Hf4Mg3SrO12 in R3, neutral oxygen vacancy defect (Vac(O)), O-rich / r²SCAN / E_f: 7.02 eV